Within DFT-r2SCAN, full-Heusler Fe2TaGa is found to have a largest sphere-integrated spin magnetic moment of 1.99 μB.
Within DFT-r2SCAN, Zr3FeRu2 in P4/mmm is found to have a largest sphere-integrated spin magnetic moment of 1.49 μB.
LiCuMn2O6 in Cm was studied in r2SCAN+U, where its largest sphere-integrated spin magnetic moment equals 2.54 μB.
Na3MnIn3Br8 in R-3m was studied in r2SCAN+U+rVV10, where its largest sphere-integrated spin magnetic moment equals 4.59 μB.
Within DFT-r2SCAN, La2Co3IrP4 in P-4m2 is found to have a largest sphere-integrated spin magnetic moment of 1.19 μB.
Within r2SCAN+rVV10, NiCoMnS3 in P21/m is found to have a largest sphere-integrated spin magnetic moment of 3.46 μB.
Within DFT-r2SCAN, Ni5Cu in P-6m2 is found to have a largest sphere-integrated spin magnetic moment of 0.81 μB.
Ba2GdCu3O7 in Pmmm was studied in DFT-r2SCAN, where its largest sphere-integrated spin magnetic moment equals 6.88 μB. Experiment gives it an ordered moment of 7.4 μB (for Gd, neutron diffraction).
MgGaCrO4 in P4122 was studied in r2SCAN+U, where its largest sphere-integrated spin magnetic moment equals 2.45 μB and its energy of the lowest competing magnetic order relative to the lowest altermagnetic order equals -0.4 meV per magnetic atom.
Within r2SCAN+rVV10, HgH2F5 in P1 is found to have a largest sphere-integrated spin magnetic moment of 0.32 μB.
Within DFT-r2SCAN, La3CoSi3 in P-1 is found to have a largest sphere-integrated spin magnetic moment of 1.08 μB.
Mn2Rh3Ga in Cmmm was studied in DFT-r2SCAN, where its largest sphere-integrated spin magnetic moment equals 3.92 μB.